When Ni replacing Co in cubic Co4RhTa [F-43m, no. 216] (1 of 16 replaced) is calculated with PBEsol+DMFT, the highest long-lived on-site d-electron moment in the paramagnetic (PM) phase is 0.617 μB and the largest instantaneous d-electron local moment is 1.556 μB.
We ran PBEsol+DMFT on the (110) face of tetragonal AlAuTi [I4mm, no. 107] (thickness t = 6.2 Å) and found that its highest long-lived on-site d-electron moment in the paramagnetic (PM) phase is 0.577 μB, its largest instantaneous d-electron local moment is 1.726 μB and its effective mass enhancement is 1.385.
When NbO [Pm-3m] is calculated with PBEsol+DMFT, the highest long-lived on-site d-electron moment in the paramagnetic (PM) phase is 0.108 μB and the largest instantaneous d-electron local moment is 1.578 μB.
When monoclinic SnV2ZrSe8 [P2/m, no. 10] is calculated with PBEsol+DMFT, the highest long-lived on-site d-electron moment in the paramagnetic (PM) phase is 1.443 μB and the largest instantaneous d-electron local moment is 2.168 μB.
When monoclinic BiNi2SbAsP [P2_1, no. 4] is calculated with PBEsol+DMFT, the highest long-lived on-site d-electron moment in the paramagnetic (PM) phase is 0.037 μB, the largest instantaneous d-electron local moment is 1.018 μB and the effective mass enhancement is 1.101.
When tetragonal VBaO2H [P4/mmm, no. 123] is calculated with PBEsol+DMFT, the highest long-lived on-site d-electron moment in the paramagnetic (PM) phase is 1.924 μB and the largest instantaneous d-electron local moment is 2.215 μB.
When a neutral O vacancy defect in tetragonal MnScAsO [P4/nmm, no. 129] (32 atoms/cell) is calculated with PBEsol+DMFT, the highest long-lived on-site d-electron moment in the paramagnetic (PM) phase is 3.429 μB and the largest instantaneous d-electron local moment is 3.608 μB.
When Hg replacing Al (site 2 of 6) in tetragonal Al6Cu2Ni3Co [P4mm, no. 99] (dopant: Hg, 8.33%) is calculated with PBEsol+DMFT, the highest long-lived on-site d-electron moment in the paramagnetic (PM) phase is 0.245 μB and the largest instantaneous d-electron local moment is 1.345 μB.